Simulation summary

Q: What does LDA (VWN) give for ErS2 (P4/nmm) (remark: doubtful)?
A: The density of states within about 0.2 eV of the Fermi energy is 3.154 states/eV per atom and the spin polarization around the Fermi energy is -95.21 %.

Task: estimate the PBEsol result for hafnium titanate (P6_3) (remark: doubtful).
Answer: theoretical E_g 4.09 eV
Experimentally, HfTiO4 (orthorhombic, Pbcn) has an optical gap of 3.42 eV (film, as deposited, indirect allowed transition, XPS Hf:Ti 0.48:0.52, optical absorption).

Task: estimate the HSE06@PBE result for SnWO5 (Cc).
Answer: theoretical E_g 3.47 eV

Task: estimate the PET-OMat-S (machine-learned potential) result for Ge2SiN4 (Cc) (-1.5% biaxial strain in the (001) plane).
Answer: mean atomic volume 10.8 Å³/atom

Task: estimate the MACE-MPA-0 (machine-learned potential) result for FePtNi2 (F-43m) (remark: without LO-TO splitting).
Answer: highest Γ-point phonon frequency 205 cm^-1

Q: What does PET-MAD-S 1.6+D3(BJ) (machine-learned potential) give for HgZnBiI (P3m1)?
A: The c44 is 10.78 GPa.

Q: What does PBE+D3(BJ) give for ZnAl2SiO6 (P-3m1)?
A: The theoretical minimum direct energy gap is 0.562 eV.

Task: estimate the r2SCAN result for Zr6PtZn (Pm-3).
Answer: density of states within about 0.2 eV of the Fermi energy 1.173 states/eV per atom

Q: What does PBEsol give for tetragonal red lead?
A: The conduction-band effective mass is 0.36 m_e.

Task: estimate the HSE06@PBE result for lonsdaleite (carbon).
Answer: theoretical E_g 4.34 eV
Experimentally, C (phase not stated) has a band gap of 5.5 eV (indirect).

Task: estimate the r²SCAN+D3(BJ) result for zinc-blende GaN (F-43m) (+0.75% uniaxial strain along [001]).
Answer: theoretical minimum direct energy gap 2.168 eV
As measured, unstrained GaN (zincblende, F-43m) has a band gap of 3.3 eV (low temperature).

Task: estimate the PBE result for trisodium phosphate (I-42m) (remark: doubtful).
Answer: hole effective mass m_h* harmonically averaged over directions 7.310 m_e

Task: estimate the LDA result for GaBNAs (P-6m2) (+2% uniaxial strain along [11-20], other dimensions held).
Answer: lowest Γ-point phonon frequency excluding acoustic modes (imaginary reported as negative) 33.71 cm^-1

Q: What does PET-OMAD-S (machine-learned potential) give for ZnCdSe2 (P3m1)?
A: The mean atomic volume is 25.2 Å³/atom.

Q: What does PBE+D4 give for CdZn3Te4 (P3m1) (+0.5% uniaxial strain along [0001])?
A: The theoretical minimum direct energy gap is 0.887 eV.

Task: estimate the PBEsol result for Al5InN6 (P31m) (+3% biaxial strain in the (0001) plane).
Answer: theoretical E_g 2.41 eV